formula, space group, system, theory, remark, result
FeCo2PdNi4, P-4m2, -, DFT (r2SCAN), -, lattice constant a 3.617 Å; lattice constant c 6.964 Å
V4FeGe3, I4/mcm, "(101) surface, 8.5 Å film", BEEF-vdW, -, density of states within about 0.2 eV of the Fermi level 0.785 states/eV per atom; spin polarisation near the Fermi level 4.82 %; largest spin moment on one atom 2.419 μB
monoclinic Mg2Y3Au2AgIn, Cm, "point defect Pt(Au), substitution level 1/6", DFT (r2SCAN), -, substitution energy -0.76 eV
tetragonal Mn3Co4Al, I4/mmm, "neutral point defect Co(Al), supercell size: 32 atoms", DFT (PBEsol), -, density of states within about 0.4 eV of the Fermi level 0.803 states/eV per atom; spin polarisation near the Fermi level 48.86 %; net spin moment of the cell 52.31 μB; largest spin moment on one atom 2.801 μB
CaNi3O4, Pm-3n, "S substituting for O, 1 in 16", DFT (r2SCAN), -, density of states within about 0.4 eV of the Fermi level 0.307 states/eV per atom
(010) orthorhombic CsClF2 surface, Pnnm, 7.6 Å thin film, DFT (r2SCAN), -, surface energy 0.10 J/m2
Sc4SSe5, C2/m, "Br substituting for Se (site 1 of 3), 1 in 15", BEEF-vdW, doubtful: it includes the strain energy of another functional's geometry, substitution energy -0.42 eV
SiP, R3m, "sheet, 2 layers", DFT-LDA, -, hole mass (harmonic mean over directions) 3.631 m_e
(010) monoclinic ordered Mg0.5Cd0.5Te surface, Cm, 11.4 Å thin film, HLE16, -, electron affinity 4.21 eV
Mn5Ga6, Immm, "(001) surface, 11.8 Å film", DFT (PBEsol), -, magnetic moment 1.22 μB/atom
hexagonal NaICl2, P63/mmc, "point defect Se(I), substitution level 1/8", SCAN, -, net spin moment of the cell 1 μB; largest spin moment on one atom 0.511 μB
(11-20) trigonal Co3PdNi2 surface, P3m1, 3.8 Å thin film, SOGGA, -, work function 4.54 eV